First-principles data

Compound	Symmetry	System	Functional	Remark	Result
ScAlN2	P3m1	S substituting for N (next to 3 Al and 1 Sc), 1 in 18	DFT-PBE	-	lattice constant a 3.366 Å; lattice constant c 5.312 Å; mean distance from the doped site to its 4 nearest neighbours 2.417 Å; change in volume per atom 3.568 %
tetragonal WMoPb2O8	No. 82	-	PET-MAD-S 1.6 (machine-learned potential)	-	shear modulus (Hill average) 23.03 GPa; Young's modulus (Hill average) 62.47 GPa; highest zone-centre vibration of the computed cell 906.3 cm⁻¹; energy of mixing from PbWO4 and PbMoO4 in the I41/a structure 0.298 meV/atom; Poisson's ratio (Hill average) 0.356; longitudinal speed of sound in a polycrystal 3.679 km/s
trigonal ZnCdSeTe	No. 156	Ag incorporated on the Cd sublattice (next to 4 Te), substituted fraction x = 1/8	DFT-PBEsol	doubtful: the moment doesn't fit the electron count, so bands are partly filled on this k-mesh	net spin moment of the cell 0.555 μB; largest spin moment on one atom 0.063 μB
monoclinic NiCoFe2B4	No. 6	Al incorporated on the B sublattice (next to 2 B, 2 Co, 3 Fe and 2 Ni), 12.5% Al doping	DFT (LDA)	-	lattice constant a 3.995 Å; lattice constant b 3.114 Å; lattice constant c 5.141 Å; mean distance from the doped site to its 9 nearest neighbours 2.212 Å; change in volume per atom 6.900 %
ReFe3	P63/mmc	-	DFT-r2SCAN	-	energy of formation 0.39 eV/atom
W3Mo	R-3m	(0001) surface, 5.5 Å film	DFT-PBE	-	surface energy 3.45 J/m2
rhombohedral NbScC2	No. 166	-	PET-OMat-S (machine-learned potential)	-	volume 11.9 Å³/atom
monoclinic Bi4AsTe4Cl	No. 12	-	PBE+D3(BJ)	-	mean spacing of the layers 9.807 Å